DFT results

compound	method	distance to the nearest Ta atom (at the easiest hop's saddle) [Å]	height above the clean surface's outermost atom (at the easiest hop's saddle) [Å]	Bader charge (at the easiest hop's saddle) [e]	magnitude of its Hirshfeld spin moment (at the easiest hop's saddle) [μB]
individual silver atom adsorbed on the (110) surface of tantalum under an equibiaxial compressive strain of 1.5%	r²SCAN+rVV10	2.72	2.25	-0.36	0.00